Formula, Space group, Functional, Result
triclinic AuSeO3, P-1, r2SCAN+rVV10, electron band mass 2.60 m₀
hexagonal manganese gallium americium sulfide MnGaAm3S7, P6_3, r²SCAN, free-carrier plasma frequency 0.34 eV; √⟨v_F²⟩ 0.51 ×10⁵ m/s; electrical resistivity times electron MFP 249 ×10⁻¹⁶ Ω m²; minimum plasma energy ħω_p 0.32 eV; maximum plasma frequency 0.37 eV; ρλ along the most favorable axis 210 ×10⁻¹⁶ Ω m²